Computed values

DFT (PBE) run on orthorhombic CTiO₄ (Pmn2₁) finished: conduction-band effective mass = 1.56 m₀